crystal; space group; method; remark; computed band gap [eV]; experiment
monoclinic HgCd3Te4; No. 8; DFT (PBEsol); doubtful: the gap is so narrow that the bands may be crossed or inverted; 0.12; Cd0.75Hg0.25Te (alloy, F-43m): optical gap 1.03 eV (film, electrodeposited, annealed at 300 C, optical absorption)